Simulation summary

[DFT-r2SCAN] H in fcc Ir (at the Σ3 (112)[1-10] STGB), interstitial, 2.76 solute atoms per nm²: shortest H-Ir distance = 1.76 Å, Bader charge of the H solute = -0.09 e, expansion normal to the boundary, relative to the clean one = 0.05 Å